Calculated properties

We ran r2SCAN+D3(BJ) on Bi$_{2}$Ge$_{3}$O$_{9}$ (#176) and found that its effective mass of electrons is 0.86 m₀.